Simulation summary

Within r2SCAN+rVV10, the reaction AsH3(g) → AsH2* + H* (dissociative adsorption; AsH2 goes to the Ge atom and H to the Sn atom) at neighbouring atoms of two dimers in one row (bare Ge and bare Sn) on bare germanium (001) wafer surface, 2×1 reconstructed (A = 2.56 nm² per surface cell) (remark: this method missed its lab check on barriers) is found to have an energy of the transition state above the separated reactants of -0.23 eV and an Ea,rev of 0.89 eV.
The reaction O-H* + Ru(EtCp)2 → O-Ru(EtCp)* + EtCpH (Ru(EtCp)2 = bis(ethylcyclopentadienyl)ruthenium) at a full inhibitor layer of butylphosphonic acid (bound by BuPO3H2 + OH* → PC4H10O3* + H2O; 1.4 per nm²), less one molecule per cell, on a-WO3 surface (4.1 OH nm⁻²) representing the native oxide of tungsten (A = 1.46 nm² per cell) was studied in optB88-vdW//r2SCAN+rVV10 (remark: not checked against measurements; one patch of a glass that a learned potential made; the separated products may be too high), where its reaction energy between isolated reactants and isolated products equals 0.27 eV.
The reaction [C6H18NSi2]* + Ru(EtCp)2 → EtCp* + [C6H18NSi2]Ru(EtCp) (Ru(EtCp)2 = bis(ethylcyclopentadienyl)ruthenium) at a full inhibitor layer of hexamethyldisilazane (bound by SiMe3(NHSiMe3) → Si2C6H18N* + ½ H2; 1.7 per nm²) on TiN (100), bare (A = 1.78 nm², P = 10 Pa) was studied in transition-state theory on optB88-vdW//r2SCAN+rVV10 (remark: not checked against measurements; from a constrained structure, not a true saddle; its electronic state is in doubt; with estimated vibrations), where its log10 of the surface reaction rate constant relative to the adsorbed state, k in s⁻¹, T = 250 °C equals -46.5.
Within PW6B95-D3(BJ)//ωB97X-D3(BJ), the protonolysis reaction ZnCl2(g) + HCOOH(g) → Zn(HCOO)Cl(g) + HCl(g) (remark: the same calculation in ωB97M-V missed its lab check on activation energies; the saddle lies below the separated products) is found to have an activation enthalpy at 298 K relative to the separated reactants on the singlet surface of 9.6 kJ mol⁻¹.
Within transition-state theory on r2SCAN+rVV10, MoCl5 adsorbed on a full inhibitor layer of aniline (bound by aniline + OH* → C6H6N* + H2O; 2.7 per nm²), less one molecule per cell, on Mo native oxide, modeled as a-MoO3 with 4.1 OH/nm² (A = 1.46 nm², P = 10 Pa) (remark: not checked against measurements; one patch of a glass that a learned potential made; with estimated vibrations) is found to have a log10(equilibrium coverage) of the molecularly adsorbed species at 400 °C, as a fraction of sites and with reactions neglected of -0.5.
LuNi2Si2 [I4/mmm] (r2SCAN structure) was studied in LAK + Boltzmann transport with a constant mean free path (remark: the same calculation in r2SCAN missed its lab check), where its ordinary RH at 295 K (H ∥ a, low-field limit, negative if electron-like) equals 0.370 ×10⁻¹⁰ m³/C, its low-field ordinary Hall coefficient RH at 295 K for B ∥ c equals -0.810 ×10⁻¹⁰ m³/C and its directional mean of the ordinary Hall coefficient for ωcτ ≪ 1 at 295 K (RH < 0 for electrons) equals -0.023 ×10⁻¹⁰ m³/C.
Interstitial copper diffusion in tetragonal Ta4N3 [I4/mmm, No. 139] (ordered alloy) was studied in PBEsol on r2SCAN geometries (remark: not checked against measurements; a lower path may be missing), where its migration energy in the (001) plane equals 4.46 eV, its upper limit on the migration energy for diffusion in all three dimensions equals 4.77 eV and its solution energy at the highest saddle point, relative to bulk Cu equals 7.65 eV.
Within PBE0-D3(BJ)//ωB97X-D3(BJ), the gas-phase dissociation Ir(allyl)2 → Ir(allyl) + allyl (remark: not checked against measurements) is found to have a bond dissociation energy at 0 K of 3.64 eV.
The etch step (*Ge)(*GeH)(*Si)Si(OH) + HCl(g) → (*Ge)(*GeH)(*Si)SiCl + H2O(g) (HCl replacing OH) on dimerized Si0.5Ge0.5(100) with OH at the Si end and H at the Ge end of each dimer, on alternating sides of the row (initial d(Si–O) = 1.66 Å, d(Si–Si) = 2.36 Å, d(Si–Ge) = 2.40 and 2.47 Å at the reacting Si, 1.66 Å bond cleaved, 1.22 nm² supercell) was studied in transition-state theory on RPBE//r2SCAN+rVV10 (remark: r2SCAN+rVV10 missed its lab check on barriers; one random arrangement of the alloy), where its log10 of the forward rate per vacant site (s⁻¹) from the gas at a reactant partial pressure of 1 Torr and 25 °C equals -14.0, its log10 of the forward rate per vacant site (s⁻¹) from the gas at a reactant partial pressure of 1 Torr and 250 °C equals -7.1, its log10 of the forward rate per vacant site (s⁻¹) from the gas at a reactant partial pressure of 1 Torr and 600 °C equals -3.4 and its base-10 logarithm of the first-order rate constant in s⁻¹ for reaction of the adsorbed reactant at 25 °C equals -5.8.
Within PBE0-D3(BJ), the gas-phase reaction Ga(OtBu)3 + HF → GaF(OtBu)2 + tBuOH (remark: not checked against measurements) is found to have a ΔH_rxn at 298 K of -20.3 kJ mol⁻¹ and an entropy of reaction at 298 K and 1 bar of 56 J/(mol K).
The reaction [C2H3O2]* + MoCl5 → Cl* + [C2H3O2]MoCl4* at a full inhibitor layer of acetic acid (bound by AcOH → C2H3O2* + ½ H2; 7.4 per nm²) on bare W(110) (1.48 nm² cell) was studied in r2SCAN+rVV10, where its q_Bader of the reacting W atom at the transition state equals 0.41 e, its q_Bader of the reacting O atom at the transition state equals -1.23 e, its q_Bader of the reacting Mo atom at the transition state equals 1.96 e and its q_Bader of the reacting Cl atom at the transition state equals -0.62 e.
the gas-phase DEA process e⁻ + Pt(O2CH) → Pt + O2CH⁻ was studied in ωB97M-V//ωB97X-D3(BJ) (remark: not checked against measurements; a ground state's spin is unsure), where its thermodynamic threshold (T = 0 K) equals -0.37 eV.